Crystal	Theory	Work of separation [J/m²]	Shortest distance across [Å]	Interface dipole [eV]
ZnCN2(110) [I-42d]/Ag2ZnSiS4(010) [Pc] stack	r2SCAN+rVV10	0.630	2.05	0.294